DFT results

MgSn₅O₆ (P4mm) (-1.5% (001) biaxial strain) was studied in HSE06@PBE, where its theoretical E_gap equals 0.91 eV.

Within HSE06, cristobalite-type BPO4 (I-4) (-1% uniaxial strain along [110]) is found to have a theoretical E_gap of 9.25 eV.

Within HSE06@PBE, lithium bismuthate (LiBiO₃) (R3̄) (lattice parameters set to LiNbO₃ values) is found to have a theoretical E_gap of 2.84 eV. Experiment gives unstrained LiBiO3 (Pccn) an optical gap of 1.7 eV (diffuse reflectance).

BTiN₂Cl (I4̄m2) (lattice parameters set to BZrN₂Cl values) was studied in PBEsol (remark: doubtful), where its average electronic part of the relative permittivity equals 10.94 and its long-wavelength refractive index n∞ averaged over polarisation directions equals 3.308.